DFT results

With harmonic transition-state theory on optB88-vdW//rev-vdW-DF2, we obtain for the reaction Al(CH3)2Cl* → Al(CH3)Cl* + CH3* on Al-terminated θ-CuAl2(001) precovered with 2.2 dmap per nm² (1.83 nm² cell, dmap: 1-dimethylamino-2-propoxide) (remark: the same calculation in rev-vdW-DF2 missed its lab check on clean surfaces' barriers; the surface itself rearranges; the layer rearranges into a higher form than its reference, and a lower one may exist; getting through the layer probably has a higher barrier; may be too fast, as any rise to the separated fragments isn't counted) a log10 of the forward rate constant in s⁻¹ (200 °C) of 5.6, a log10 of the forward rate constant in s⁻¹ (300 °C) of 6.9, a log10 of the forward rate constant in s⁻¹ (400 °C) of 7.7 and a log10 of the reaction probability per collision from the gas (300 °C, if the layer doesn't block it) of 0.0.

With PBE0-D3(BJ)//ωB97X-D3(BJ), we obtain for the product complex of the gas-phase ligand exchange Rh(acac)(cod) + AlCl3 → Rh(cod)Cl + Al(acac)Cl2 (singlet; acac: acetylacetonate, cod: 1,5-cyclooctadiene) (remark: not checked against measurements) an enthalpy at 298 K relative to the separated reactants of -198.5 kJ/mol.